First-principles data

bare TiO$_2$ rutile (110) surface, surface Ti atom (bonded to H and 5 O; 1.0 Å below the adsorbate-free surface's top heavy atom) beside the adsorbed product of the step H2 → H* + H* (H2 dissociates at a bond to H), 0.87 nm⁻² coverage by r2SCAN ΔSCF on r2SCAN+rVV10 geometries (remark: its calibration, in a metal, may not carry over; the product may have lower forms; less sure, as electrons probably drifted into a level that the hole pulls down; less sure for a transition metal in a compound) => E$_B$(Ti 2p3/2) (adsorbate-free surface E$_{vac}$ = 0, calibrated to one experimental line) 463.49 eV
(111)-oriented β-PbF$_2$ surface, reaction Pb* + 2 F* + PMe3(g) → Pb vacancy + PbF2(PMe3)(g) at a top Pb atom (originally bonded to 7 F), surface unit cell of 1.35 nm² by ωB97M-V//r2SCAN+rVV10 (remark: not checked against measurements; the vacancy's form may be peculiar to r2SCAN+rVV10) => overall reaction energy per removed atom 1.98 eV
reaction Al(CH3)2Cl* → Al(CH3)2* + Cl* on Al-terminated θ-CuAl2(001) precovered with 2.2 Me-amd per nm², 1.83 nm² cell, Me-amd: N,N'-dimethylacetamidinate by harmonic transition-state theory on RPBE//rev-vdW-DF2 (remark: the layer rearranges into a lower form than its reference; the layer has a lower arrangement that the search missed; counts from the reactant's rearranged layer; the top may be too high, as its layer is in a higher form than the reactant's; may be too fast, as any rise to the separated fragments isn't counted) => log10(k$_1$/s⁻¹), forward step, T = 200 °C 8.3, log10(k$_1$/s⁻¹), forward step, T = 300 °C 9.1, log10(k$_1$/s⁻¹), forward step, T = 400 °C 9.7
H transfer to the surface (SiHCl$_3$* → SiCl$_3$* + H*) on the Si-terminated Mo$_3$Si(110) slab with a preadsorbed N layer of 11.8 atoms nm⁻², 1.35 nm² surface supercell by optB88-vdW//rev-vdW-DF2 (remark: the same calculation in rev-vdW-DF2 missed its lab check on clean surfaces' barriers; the layer has a lower arrangement that the search missed; the surface itself rearranges; counts from the reactant's rearranged layer; may include a further rebuilding of the surface) => E$_{TS}$ relative to the gas-phase reactant -0.04 eV
third transition state in the aqueous cleavage of the Si-N bond of SiF2-NH in the ring SiF2NH(SiH2NH) (a cluster model of silicon nitride) by H3PO4, 3 further explicit waters, etchant at 1 mol/L, associative path; at this point: H transfer by ωB97M-V/SMD//B3LYP-D4 => Wiberg bond index of the Si–N bond to the leaving group 0.35, IAO atomic charge at the Si centre 1.95 e, IAO atomic charge on the departing N atom -0.97 e
wz-GaN:Ca,Zr with 8.33% Ca and 8.33% Zr as percentages of all cation sites, (0001) film, +2% biaxial strain, Ga$_{40}$Ca$_4$Zr$_4$N$_{48}$ SQS cell, homogeneous polarization switching via the h-BN-like structure by r2SCAN+rVV10 (remark: not checked against measurements) => polarization reversal barrier 343.4 meV per formula unit, relative energy of the reversed state (initial state = 0, dopants not redistributed) 10.5 meV per formula unit, spontaneous polarization P$_s$ (half the switched charge along c) 114.4 μC/cm2
a-InGaO (In:Ga = 3:1), O atom (bonded to 2 In and 1 Ga; to 3 In and 1 Ga without the defect; 3.95 Å from the defect) at interstitial H (charge -1; as a hydroxyl; nearest metals In at 2.5 Å, In at 2.6 Å, In at 2.8 Å, In at 3.0 Å and In at 3.3 Å) by LAK on r2SCAN geometries (remark: such values missed their lab check; a learned potential made the glass; it may ionize in a larger cell; metals trap two of the electrons, and in HSE06 such forms are almost never as stable as charge +1) => nuclear quadrupole coupling constant C_Q of ¹⁷O 4.01 MHz
the reaction cyclo[C(O)CCHCHCHCH]* → cyclo[C(O)CCCHCHCH]* + H* on Ir(100) by harmonic transition-state theory on r2SCAN+rVV10//rev-vdW-DF2 (remark: the same calculation in rev-vdW-DF2 missed its lab check on barriers) => log10(k$_1$/s⁻¹), forward step, T = 200 °C 8.3, log10(k$_1$/s⁻¹), forward step, T = 300 °C 9.2, log10(k$_1$/s⁻¹), forward step, T = 400 °C 9.9, log10 of the backward rate constant in site⁻¹ s⁻¹ at 300 °C and unit coverages 7.0
amorphous indium gallium zinc oxide with an atomic ratio of In:Ga:Zn = 1:1:2, O atom (bonded to 2 In, 1 Ga and 1 Zn; 3.38 Å from the defect) at interstitial H (charge +1; as a hydroxyl; nearest metals Ga at 2.4 Å, Zn at 2.5 Å, Ga at 2.7 Å, Zn at 2.8 Å and In at 2.9 Å) by HSE06 on r2SCAN geometries (remark: such values missed their lab check; a learned potential made the glass) => nuclear quadrupole coupling constant C_Q of ¹⁷O -2.93 MHz
a-InZnO (In:Zn = 5:1), O atom (bonded to 4 In at 2.13 to 2.40 Å) (the higher in coupling of 2 such), pristine, quenched model 5 by LAK on r2SCAN geometries (remark: such values missed their lab check; a learned potential made the glass) => nuclear quadrupole coupling constant C_Q of ¹⁷O 3.33 MHz
wurtzite OZn (space group No. 186), defect pair of silver incorporated on the zinc sublattice and sodium incorporated on the zinc sublattice, charge 0, spin 1, about Cs symmetry, nucleus: Zn with 4 O at 1.95 to 1.96 Å, 3.35 Å from the atom with the most spin, mean of 2 alike by DD-PBE0 on HSE06 geometries (remark: the sign means little, as η is near 1) => ⁶⁷Zn quadrupolar coupling constant C$_Q$ 6.42 MHz
AlAs (space group No. 216), As PKA, struck atom bonded to 4 Al, 32.6 eV transferred, single event, 144 atoms per cell, 0 K, initial momentum ~3° off [110] and 33° off the direction to a bonded atom, As lying 4.0 Å downrange at a lateral offset of 0.2 Å by HSE06 on r2SCAN geometries (remark: not checked against measurements) => maximum potential energy along the trajectory relative to the perfect crystal 24.84 eV
GaN(0001) slab with F at three per four uppermost Ga atoms, after 3.8 N per nm² were each swapped for 3 F, surface unit cell of 1.05 nm² by r2SCAN+rVV10 (remark: a rebuilt layer, which a real surface needn't reach; the polar slab has an unscreened field) => mean Bader charge on the unmodified surface, lifted Ga bonded to 3 added F 1.78 e, ⟨q$_{Bader}$⟩ after modification, lifted surface Ga bonded to 3 added F 2.18 e
(101)-oriented alpha-cristobalite SiO$_2$ with 4.9 Q3 Si-OH surface sites per nm², band of the Si-O stretch of OH bonded to Al and Si (one mode per cell) at the reacting site before the step Al-O-H* + HfCl4 → Al-O-HfCl3* + HCl (earlier: AlMe3 monomer binds at O-H and loses Me as CH4, then H2O replaces the grafted group's Me with OH, releasing CH4 (twice)), 1.6 nm² supercell by r2SCAN+rVV10 (remark: not checked against measurements; less sure, as it couples to atoms that were held) => infrared intensity per cell for polarization perpendicular to the surface 7.9 km/mol
2H-MoS2 (space group P63/mmc), Nb on Mo's site next to interstitial H, 2H polytype, at the measured lattice, charge 0, atom: Nb with 6 S at 2.42 to 2.46 Å, part of the defect by DFT (r2SCAN) => ground-state q$_{Bader}$(Nb) 1.61 e
amorphous In-Ga-Zn oxide (In:Ga:Zn = 10:1:1), O atom (bonded to 4 In; 3.70 Å from the defect) at an O vacancy (charge +2; the missing O was bonded to 2 In and 1 Zn; nearest metals In at 2.4 Å, Zn at 2.5 Å, In at 2.6 Å, In at 3.3 Å and In at 3.6 Å) by HSE06 on r2SCAN geometries (remark: such values missed their lab check; a learned potential made the glass; the structure isn't a minimum in HSE06; includes a lasting rearrangement of the glass) => nuclear quadrupole coupling constant C_Q of ¹⁷O 3.12 MHz
formation of CdCl(OH)(H$_2$O)$_2$ and SeH$_2$ from HCl and Cd(OH)(SeH)(H$_2$O)$_2$ in aqueous solution, non-ionized species at 1 mol·L⁻¹ in pure water, solvent not modeled explicitly by PBE0-D3(BJ)/SMD//B3LYP-D4 (remark: checked against only a few measurements) => ΔG$_{rxn}$ at 25 °C -23.4 kJ/mol
the aqueous cleavage of the Si-Ge bond of Si(OH)-Ge at a corner of a ten-atom cage cut from silicon and capped with H, as on a (111) face, with Si elsewhere (a cluster model of SiGe) by HF2⁻, 3 further explicit waters, etchant at 1 mol/L, associative path by PBE0-D3(BJ)/SMD//B3LYP-D4 (remark: this method missed its lab check; the change with temperature is unreliable; rough, as its top isn't a saddle; ωB97M-V's barriers for Ge and SiGe are far above those from measured etch rates) => decadic logarithm of the Eyring–Polanyi rate per bond in s⁻¹ at 80 °C with etchant at 1 mol dm⁻³ 1.7
amorphous indium gallium zinc oxide with an atomic ratio of In:Ga:Zn = 2:1:2, without defects by HSE06 on r2SCAN geometries (remark: such values missed their lab check, which had only other elements; a learned potential made the glass) => ¹¹⁵In ⟨abs(C_Q)⟩ (mean over 7 quenched cells) 209 MHz, ¹¹⁵In ⟨abs(C_Q)⟩ (min over 7 quenched cells) 200 MHz, maximum over 7 quenched structures of the average absolute quadrupolar coupling C_Q for ¹¹⁵In 223 MHz, 1σ sample-to-sample spread in the mean absolute ¹¹⁵In quadrupolar coupling constant C_Q across 7 quenched samples 10 MHz
gas-phase reaction Mo(CO)5(CNMe) → Mo(CO)5 + CNMe, CNMe: methyl isocyanide by ωB97M-V//PBE0-D3(BJ) (remark: this method missed its lab check) => G(products) − G(reactants) at 700 K and 1 bar 63 kJ/mol
Zn on the Ni site at the (011) twin boundary in MnP-type NiSi, area per solute atom of 0.66 nm² by RPBE (remark: not checked against measurements) => E$_{seg}$ at the most stable segregation site, relative to a substitutional site in bulk NiSi (negative if bound) -0.53 eV
aqueous cleavage of the Si-H bond of Si-H on the dimer of a nine-atom cage cut from Si(100) and capped with H (a cluster model of silicon) by NH2O⁻, 3 extra explicit H2O, [etchant] = 1 M, second alternative to the lowest path found, associative by ωB97M-V/C-PCM//B3LYP-D4 (remark: this method missed its lab check; rough, as a constrained structure stands in for a saddle) => maximum Gibbs energy rise from the reactants or any minimum to a later transition state at 25 °C 76.8 kJ/mol
PtSSe (Se-Pt-S from the bottom) on HfS$_2$ bilayer midway between AbC AbC and AbC BcA stacking, stacking listed bottom to top, anions in uppercase, layers strained to a common in-plane lattice constant by rev-vdW-DF2 (remark: not checked against measurements) => ΔV (top vacuum − bottom vacuum) -671.1 mV
AlGa$_3$P$_4$ (space group No. 215), lead incorporated on the aluminum sublattice, atomically ordered alloy by hybrid DFT (HSE06) => nearest-neighbour Pb–P distance, charge state +1 2.55 Å, distance of the Pb atom from the lattice site, charge +1 0.00 Å, nearest-neighbour Pb–P distance, charge state -1 2.69 Å, distance of the Pb atom from the lattice site, charge -1 0.32 Å
m-O$_2$Zr, defect pair of lanthanum incorporated on the zirconium sublattice and a hydrogen interstitial, charge +1, spin 1/2, about C1 symmetry, nucleus: H with 1 O at 0.98 Å, 1 Zr at 2.34 Å and 1 La at 2.86 Å, part of the defect, 3.98 Å from the atom with the most spin by r2SCAN on HSE06 geometries (remark: a lower, rearranged state exists) => ¹H Fermi contact coupling -0.03 MHz, ¹H dipolar hyperfine coupling T (A∥ = a$_{iso}$ + 2T) 0.82 MHz, Voronoi spin population of the atom 0.000 electrons
a-GaZnO (Ga:Zn = 5:1), Ga atom (bonded to 5 O; 2.89 Å from the defect) at an O vacancy with one H 2.9 Å away (charge -1; as H on metal; the missing O was bonded to 3 Ga; the metals nearest to the vacant site are Ga at 1.6 Å, Ga at 1.6 Å, Ga at 2.1 Å, Ga at 3.4 Å and Ga at 3.4 Å) by HSE06 on r2SCAN geometries (remark: such values missed their lab check; a learned potential made the glass; metals trap two of the electrons) => ⁷¹Ga quadrupolar coupling constant C_Q -19.0 MHz
a single Ni adatom on Ru(0001) under 3% of biaxial compression by r2SCAN+rVV10 => shortest adatom–Ru bond length at the saddle point of the hop with the lowest activation energy 2.35 Å, z$_{TS}$ − z$_{top}$(clean) for the lowest-barrier hop 1.91 Å, net Bader charge at the saddle point of the lowest-energy hopping path 0.11 e, abs(μ$_{spin}$) on the adatom (Hirshfeld, easiest-hop saddle) 0.88 Bohr magnetons
Cu (space group Fm-3m), free-standing 1.07 nm thick (100) film, 6 atomic layers, with 7.8 Cl atoms/nm² adsorbed in an ordered layer on the top face, 300 K, current along [011], by projection on atomic spheres by DFT (r2SCAN) => relative contribution of adsorbed chlorine to the ballistic conductance 2.0 %, fraction of the ballistic conductance carried by layer 1 from the top 12.8 %, fraction of the ballistic conductance carried by layer 2 from the top 16.0 %, fraction of the ballistic conductance carried by layer 3 from the top 19.4 %, fraction of the ballistic conductance carried by layer 4 from the top 17.4 %, fraction of the ballistic conductance carried by layer 5 from the top 16.8 %
the reaction Al(CH3)3* → Al(CH3)2* + CH3* on Al-terminated RuAl(100) precovered with 3.1 (Cp) per nm², 1.61 nm² cell by harmonic transition-state theory on r2SCAN+rVV10//rev-vdW-DF2 (remark: the same calculation in rev-vdW-DF2 missed its lab check on clean surfaces' barriers; the barrier may be far too high, as the path may not begin at the reactant's lowest pose) => log10(k$_1$/s⁻¹), forward step, T = 200 °C -8.6, log10(k$_1$/s⁻¹), forward step, T = 300 °C -5.4, log10(k$_1$/s⁻¹), forward step, T = 400 °C -3.1, decadic logarithm of the reactive sticking coefficient at 300 °C in the absence of blocking by the layer -16.7
surface step MoCl$_4$* + B* → MoCl$_3$* + BCl* on an Mo(321) slab carrying 16.2 preadsorbed B atoms per nm², 1.11 nm² surface supercell by optB88-vdW//rev-vdW-DF2 (remark: the same calculation in rev-vdW-DF2 missed its lab check on clean surfaces' barriers; a pose with a barely broken bond is lower; an adsorbed state may be short-lived; it may split as it lands; the search may have missed a lower arrangement of the layer; only an estimate, as no saddle converged) => activation energy E$_a$ (reference: reactants adsorbed separately) 0.06 eV
bixbyite In$_2$O$_3$ (space group No. 206), defect pair of zinc incorporated on the indium sublattice and zirconium incorporated on the indium sublattice, charge +1, spin 1/2, on the In site with 6 O at a mean 2.19 Å and the In site with 6 O at a mean 2.19 Å, about C1 symmetry, nucleus: In with 6 O at 2.15 to 2.19 Å, 2.17 Å from the atom with the most spin by PBEsol on HSE06 geometries (remark: the isotropic part lacks core polarization) => isotropic part of the ¹¹⁵In hyperfine interaction -105 MHz, anisotropic ¹¹⁵In hyperfine interaction constant b (A∥ = a + 2b) -2.33 MHz
rutile GeO$_2$ (P42/mnm) with W at 2.08% of the Ge positions and a dopant density of 7.5 × 10²⁰ /cm³, periodic array of neutral dopants, at the undoped r2SCAN lattice, a competing form, site symmetry mmm by DFT (r2SCAN) (remark: not checked against measurements) => energy relative to the preferred form with site symmetry mmm 0.210 eV, average bond length around W 1.963 Å, minimum nearest-neighbor bond length d$_{min}$ of W 1.944 Å, longest bond distance from W to its first coordination shell 1.972 Å, off-site displacement of the tungsten atom 0.00 Å, magnetic moment per dopant atom 0.21 Bohr magnetons